First-principles data

[r2SCAN meta-GGA] manganese iron sulfide Mn3FeS6 (space group R-3): MFP below which phonons contribute 50% of κ_lat at room temperature (r²SCAN, BTE) = 17.4 nm, four-phonon scattering rate of heat-carrying phonons normalized to their total rate at room temperature (Boltzmann equation, r2SCAN functional) = 5.0 %
[r2SCAN meta-GGA] YNiBC (space group P4/nmm): volume per atom = 12.0 Å3/atom
[r2SCAN meta-GGA] cadmium platinum oxide Cd6PtO8 (space group Fm-3m): r2SCAN-BTE phonon thermal conductivity at room temperature, maximised over all directions = 5.25 W m⁻¹ K⁻¹
[r2SCAN+rVV10] TlBiP2Se6 (space group P21/c), (11-1) surface: surface energy = 0.28 J/m^2
[time-dependent r2SCAN] CoRu intermetallic (space group Pmma): energy loss at the strongest EEL peak by time-dependent density functional theory = 29.8 eV
[PBEsol with the coupling to phonons] Er3Ni2Ga4 intermetallic (space group C2/m): electronic specific heat coefficient γ = 23.41 mJ/(mol K²)
[HSE06 hybrid DFT] Zr3O3N2 (space group Cmcm): κph(300 K) along a from HSE06 Boltzmann transport calculations = 16.37 W m⁻¹ K⁻¹, lattice contribution to the thermal conductivity along b at room temperature (Boltzmann transport, HSE06 hybrid functional) = 12.77 W m⁻¹ K⁻¹, c-axis κl at room temperature obtained by solving the BTE at the HSE06 level = 17.90 W m⁻¹ K⁻¹, phonon MFP at 50% of cumulative κL at room temperature from the HSE06 Boltzmann transport equation = 92.9 nm, isotropic average of κl at room temperature in the absence of isotopic disorder (HSE06 Boltzmann transport calculation) = 15.86 W m⁻¹ K⁻¹, four-phonon scattering fraction for heat-carrying phonons at room temperature (BTE, HSE06) = 4.0 %
[HSEsol] monoclinic In2Ge2O7: calculated Eg = 3.97 eV; vs experimental value: band gap = 4.43 eV